Relaxed structures from a DFT study of S on O's site in HfO2 (P21/c); at a 3-fold site of O

They can include metastable forms, forms that only their symmetry keeps from distorting, and reference structures, such as a clean host or a free molecule. Many lattices were held, and may come from another functional. Learned potentials proposed many of the starting structures, and made any amorphous part.

A supercell with the defect (32 Hf, 63 O and 1 S atoms, charge -1, net moment 1 μB), relaxed in r2SCAN:
96
Lattice="1.7293 0 -10.4475 9.3624 0 5.2101 -5.1136 -10.3633 0.0068" pbc="T T T"
O -1.479 -8.383 -9.402
Hf 0.412 -2.35 -9.366
Hf -2.475 -10.11 -8.957
O -0.714 -5.95 -8.668
O 4.374 -0.808 -8.709
O 1.037 -9.021 -7.932
O 1.031 -3.828 -7.938
O 1.539 -6.523 -7.73
O 1.565 -1.323 -7.741
O -1.787 -9.558 -6.979
O 3.309 -4.329 -7.017
Hf 5.031 -5.337 -6.76
Hf 5.082 -0.215 -6.765
Hf -0.028 -5.4 -6.74
Hf 2.196 -7.986 -6.309
Hf 2.168 -2.789 -6.316
Hf 7.312 -2.78 -6.331
O 3.919 -6.902 -6.051
O 3.925 -1.761 -6.07
O -1.19 -6.943 -6.041
O 0.612 -9.106 -5.338
O 5.648 -9.051 -5.309
O 0.615 -3.928 -5.333
O 5.732 -3.893 -5.347
O 6.225 -1.236 -5.175
O 1.108 -6.436 -5.113
O 6.154 -6.351 -5.079
O 1.133 -1.265 -5.124
O -2.191 -8.651 -4.354
O 2.905 -8.587 -4.397
O 2.919 -3.444 -4.4
O 8.025 -3.401 -4.415
Hf 4.674 -2.391 -4.161
Hf -0.453 -7.577 -4.125
Hf 4.63 -7.554 -4.102
Hf -0.47 -2.389 -4.14
Hf -3.353 -10.193 -3.715
Hf 1.757 -10.148 -3.721
Hf 1.748 -4.97 -3.696
Hf 6.883 -4.921 -3.681
O 8.65 -0.799 -3.477
O -1.64 -6.061 -3.419
O 3.477 -6.026 -3.426
O 3.547 -0.857 -3.429
O 0.188 -9.046 -2.709
O 5.292 -9.022 -2.71
O 0.172 -3.887 -2.725
O 5.276 -3.88 -2.726
O 0.652 -1.42 -2.551
O 6.011 -1.403 -2.629
O 0.669 -6.545 -2.505
O 5.792 -6.523 -2.487
O 2.48 -9.529 -1.788
O 2.448 -4.403 -1.769
O 7.594 -4.356 -1.781
Hf 9.337 -0.219 -1.55
Hf -0.89 -5.404 -1.527
Hf 4.223 -5.406 -1.519
Hf 4.471 -0.39 -1.536
S -2.834 -9.854 -1.265
Hf 1.318 -8.005 -1.079
Hf 6.433 -8.005 -1.092
Hf 1.351 -2.824 -1.083
Hf 6.426 -2.822 -1.087
O 3.184 -1.966 -0.865
O -2.105 -6.911 -0.801
O 3.067 -6.947 -0.834
O 8.185 -1.746 -0.832
O -0.196 -9.138 -0.08
O 4.867 -9.125 -0.112
O 4.875 -3.974 -0.082
O -0.257 -3.932 -0.109
O 5.371 -6.461 0.119
O 0.225 -6.442 0.097
O 0.225 -1.258 0.104
O 5.459 -1.292 0.141
O 2.074 -8.613 0.828
O 7.18 -3.463 0.828
O 2.021 -3.423 0.86
Hf -1.353 -7.563 1.102
Hf 3.783 -7.547 1.08
Hf 3.782 -2.388 1.07
Hf 0.902 -10.137 1.54
Hf 0.849 -4.965 1.513
Hf 6.002 -4.965 1.524
O 2.601 -6.009 1.773
O 7.76 -0.83 1.777
O 4.432 -8.981 2.484
O 4.423 -3.829 2.505
O 4.882 -6.453 2.725
O 4.928 -1.325 2.698
O 1.639 -9.504 3.44
O 6.736 -4.331 3.429
Hf 8.523 -0.198 3.677
Hf 5.423 -7.782 4.216
O 7.314 -1.719 4.369

A supercell with the defect (32 Hf, 63 O and 1 S atoms, charge -1, net moment 1 μB), relaxed in HSE06:
96
Lattice="1.7293 0 -10.4475 9.3624 0 5.2101 -5.1136 -10.3633 0.0068" pbc="T T T"
O -1.469 -8.397 -9.419
Hf 0.411 -2.348 -9.368
Hf -2.472 -10.106 -8.953
O 4.363 -0.819 -8.694
O -0.727 -5.968 -8.649
O 1.048 -9.02 -7.94
O 1.041 -3.83 -7.945
O 1.527 -6.519 -7.718
O 1.554 -1.326 -7.732
O -1.778 -9.543 -6.991
O 3.32 -4.314 -7.031
Hf 5.028 -5.337 -6.759
Hf 5.08 -0.216 -6.766
Hf -0.038 -5.398 -6.737
Hf 2.199 -7.984 -6.307
Hf 2.173 -2.791 -6.315
Hf 7.317 -2.779 -6.333
O 3.917 -1.748 -6.057
O -1.201 -6.929 -6.022
O 3.908 -6.883 -6.031
O 5.744 -3.891 -5.355
O 0.622 -9.103 -5.346
O 5.655 -9.044 -5.314
O 0.624 -3.926 -5.339
O 6.218 -1.236 -5.176
O 1.094 -6.437 -5.102
O 6.149 -6.352 -5.072
O 1.124 -1.269 -5.116
O -2.183 -8.666 -4.366
O 2.915 -8.598 -4.414
O 2.931 -3.463 -4.418
O 8.035 -3.413 -4.429
Hf 4.675 -2.393 -4.163
Hf -0.458 -7.578 -4.121
Hf 4.627 -7.552 -4.102
Hf -0.478 -2.389 -4.142
Hf -3.348 -10.196 -3.718
Hf 1.765 -10.148 -3.726
Hf 1.751 -4.968 -3.696
Hf 6.888 -4.917 -3.679
O 8.65 -0.808 -3.468
O -1.652 -6.077 -3.402
O 3.463 -6.044 -3.407
O 3.542 -0.877 -3.421
O 0.21 -9.051 -2.723
O 5.302 -9.023 -2.716
O 0.177 -3.892 -2.733
O 5.283 -3.884 -2.737
O 6.03 -1.391 -2.639
O 0.655 -6.546 -2.495
O 5.779 -6.524 -2.478
O 0.641 -1.421 -2.545
O 2.498 -9.509 -1.807
O 2.455 -4.384 -1.785
O 7.599 -4.338 -1.797
Hf 9.334 -0.219 -1.551
Hf -0.894 -5.405 -1.528
Hf 4.217 -5.407 -1.519
Hf 4.473 -0.414 -1.542
S -2.823 -9.843 -1.285
Hf 1.322 -8.012 -1.079
Hf 6.435 -8.006 -1.089
Hf 1.351 -2.824 -1.081
Hf 6.415 -2.811 -1.091
O -2.114 -6.892 -0.782
O 3.053 -6.926 -0.813
O 3.156 -1.952 -0.836
O 8.178 -1.729 -0.818
O -0.18 -9.141 -0.086
O 4.879 -9.126 -0.119
O 4.879 -3.972 -0.089
O -0.246 -3.933 -0.116
O 5.36 -6.463 0.129
O 0.214 -6.443 0.107
O 0.219 -1.251 0.109
O 5.45 -1.295 0.153
O 2.087 -8.632 0.812
O 7.188 -3.479 0.808
O 2.025 -3.44 0.852
Hf -1.356 -7.559 1.103
Hf 3.778 -7.547 1.083
Hf 3.773 -2.388 1.072
Hf 0.905 -10.136 1.54
Hf 0.851 -4.967 1.517
Hf 6.006 -4.962 1.522
O 2.59 -6.028 1.794
O 7.749 -0.845 1.793
O 4.44 -8.987 2.474
O 4.433 -3.831 2.497
O 4.871 -6.454 2.736
O 4.919 -1.323 2.704
O 1.648 -9.487 3.425
O 6.745 -4.315 3.412
Hf 8.52 -0.196 3.675
Hf 5.427 -7.781 4.221
O 7.309 -1.706 4.383

A supercell with the defect (32 Hf, 63 O and 1 S atoms, charge -1, net moment 1 μB), relaxed in PBEsol:
96
Lattice="1.7293 0 -10.4475 9.3624 0 5.2101 -5.1136 -10.3633 0.0068" pbc="T T T"
O -1.477 -8.379 -9.409
Hf 0.413 -2.346 -9.363
Hf -2.472 -10.108 -8.963
O -0.715 -5.951 -8.668
O 4.376 -0.809 -8.709
O 1.037 -9.021 -7.931
O 1.029 -3.829 -7.935
O 1.542 -6.524 -7.733
O 1.565 -1.319 -7.745
O -1.782 -9.555 -6.986
O 3.312 -4.323 -7.024
Hf 5.032 -5.34 -6.76
Hf 5.083 -0.22 -6.763
Hf -0.019 -5.408 -6.741
Hf 2.195 -7.993 -6.31
Hf 2.163 -2.79 -6.318
Hf 7.311 -2.785 -6.33
O 3.921 -1.757 -6.064
O -1.191 -6.943 -6.04
O 3.916 -6.902 -6.048
O 0.613 -9.108 -5.333
O 5.645 -9.053 -5.309
O 0.617 -3.93 -5.332
O 5.728 -3.893 -5.344
O 6.223 -1.239 -5.165
O 1.111 -6.437 -5.117
O 6.153 -6.352 -5.082
O 1.133 -1.262 -5.126
O -2.193 -8.648 -4.352
O 2.904 -8.593 -4.396
O 2.918 -3.44 -4.402
O 8.027 -3.404 -4.417
Hf 4.668 -2.382 -4.156
Hf -0.453 -7.569 -4.127
Hf 4.633 -7.553 -4.101
Hf -0.464 -2.385 -4.139
Hf -3.361 -10.187 -3.712
Hf 1.749 -10.145 -3.715
Hf 1.749 -4.967 -3.698
Hf 6.881 -4.919 -3.686
O 8.636 -0.804 -3.467
O -1.638 -6.055 -3.42
O 3.479 -6.025 -3.426
O 3.541 -0.844 -3.42
O 0.171 -9.045 -2.7
O 5.292 -9.025 -2.709
O 0.178 -3.886 -2.722
O 5.285 -3.875 -2.721
O 0.654 -1.424 -2.554
O 5.979 -1.407 -2.606
O 0.674 -6.544 -2.51
O 5.796 -6.525 -2.49
O 2.472 -9.534 -1.786
O 2.459 -4.399 -1.775
O 7.601 -4.359 -1.782
Hf -0.885 -5.407 -1.528
Hf 4.229 -5.412 -1.52
Hf 4.462 -0.365 -1.524
Hf 9.338 -0.224 -1.549
S -2.866 -9.884 -1.241
Hf 1.316 -8.004 -1.079
Hf 6.43 -8.011 -1.092
Hf 1.355 -2.829 -1.085
Hf 6.437 -2.838 -1.084
O 3.208 -1.966 -0.88
O -2.102 -6.922 -0.809
O 3.065 -6.948 -0.836
O 8.182 -1.752 -0.831
O -0.21 -9.137 -0.082
O 4.864 -9.124 -0.111
O 4.884 -3.974 -0.083
O -0.258 -3.929 -0.108
O 5.369 -6.459 0.117
O 0.222 -6.44 0.095
O 0.223 -1.262 0.103
O 5.461 -1.289 0.128
O 2.069 -8.609 0.826
O 7.183 -3.46 0.829
O 2.033 -3.422 0.848
Hf -1.351 -7.558 1.103
Hf 3.783 -7.54 1.08
Hf 3.792 -2.382 1.067
Hf 0.902 -10.134 1.542
Hf 0.848 -4.954 1.509
Hf 6 -4.962 1.527
O 2.599 -6.007 1.774
O 7.76 -0.828 1.778
O 4.437 -8.975 2.486
O 4.423 -3.827 2.507
O 4.88 -6.451 2.721
O 4.929 -1.324 2.699
O 1.644 -9.505 3.437
O 6.738 -4.332 3.43
Hf 8.53 -0.203 3.679
Hf 5.423 -7.784 4.213
O 7.311 -1.716 4.373

A supercell with the defect (32 Hf, 63 O and 1 S atoms, charge -1, net moment 1 μB), relaxed in RPBE:
96
Lattice="1.7293 0 -10.4475 9.3624 0 5.2101 -5.1136 -10.3633 0.0068" pbc="T T T"
O -1.499 -8.353 -9.37
Hf 0.407 -2.351 -9.362
Hf -2.473 -10.115 -8.964
O -0.687 -5.915 -8.713
O 4.394 -0.784 -8.731
O 1.024 -9.02 -7.923
O 1.016 -3.822 -7.927
O 1.555 -6.531 -7.745
O 1.577 -1.323 -7.749
O -1.806 -9.59 -6.95
O 3.282 -4.366 -6.982
Hf 5.035 -5.338 -6.764
Hf 5.084 -0.217 -6.763
Hf -0.018 -5.403 -6.747
Hf 2.194 -7.988 -6.31
Hf 2.164 -2.785 -6.315
Hf 7.306 -2.782 -6.33
O -1.168 -6.974 -6.077
O 3.944 -6.94 -6.088
O 3.944 -1.793 -6.096
O 0.598 -9.109 -5.327
O 5.635 -9.064 -5.302
O 0.601 -3.933 -5.324
O 5.713 -3.9 -5.335
O 6.237 -1.232 -5.178
O 1.126 -6.43 -5.128
O 6.17 -6.35 -5.096
O 1.148 -1.252 -5.13
O 2.881 -8.553 -4.361
O 2.892 -3.402 -4.36
O 7.997 -3.367 -4.381
O -2.214 -8.613 -4.315
Hf 4.671 -2.388 -4.155
Hf -0.449 -7.572 -4.13
Hf 4.636 -7.554 -4.104
Hf -0.464 -2.387 -4.142
Hf -3.355 -10.187 -3.698
Hf 1.748 -10.144 -3.714
Hf 1.745 -4.969 -3.695
Hf 6.88 -4.927 -3.683
O -1.614 -6.02 -3.456
O 3.504 -5.984 -3.465
O 8.663 -0.764 -3.505
O 3.56 -0.816 -3.447
O 0.159 -9.032 -2.694
O 5.277 -9.018 -2.7
O 0.16 -3.879 -2.712
O 5.265 -3.872 -2.715
O 0.668 -1.425 -2.559
O 6.009 -1.416 -2.626
O 0.688 -6.545 -2.519
O 5.809 -6.524 -2.5
O 2.447 -9.569 -1.749
O 2.425 -4.443 -1.731
O 7.576 -4.394 -1.749
Hf -0.886 -5.404 -1.528
Hf 4.226 -5.405 -1.521
Hf 4.469 -0.363 -1.537
Hf 9.34 -0.217 -1.548
S -2.869 -9.909 -1.2
Hf 1.315 -7.998 -1.079
Hf 6.431 -8.006 -1.093
Hf 1.353 -2.821 -1.081
Hf 6.429 -2.829 -1.086
O -2.075 -6.971 -0.852
O 3.095 -6.989 -0.875
O 3.219 -1.998 -0.908
O 8.209 -1.784 -0.866
O -0.218 -9.136 -0.073
O 4.851 -9.126 -0.097
O 4.869 -3.977 -0.074
O -0.273 -3.935 -0.099
O 5.387 -6.454 0.106
O 0.237 -6.438 0.086
O 0.226 -1.268 0.101
O 5.478 -1.283 0.125
O 2.047 -8.571 0.864
O 2.006 -3.386 0.888
O 7.158 -3.423 0.867
Hf -1.353 -7.572 1.096
Hf 3.79 -7.545 1.076
Hf 3.79 -2.383 1.064
Hf 0.902 -10.137 1.542
Hf 0.846 -4.962 1.51
Hf 6 -4.965 1.526
O 2.624 -5.97 1.733
O 7.789 -0.789 1.741
O 4.435 -8.972 2.501
O 4.409 -3.823 2.513
O 4.895 -6.459 2.707
O 4.943 -1.329 2.688
O 1.62 -9.54 3.473
O 6.71 -4.372 3.47
Hf 8.526 -0.203 3.681
Hf 5.432 -7.794 4.204
O 7.33 -1.754 4.335
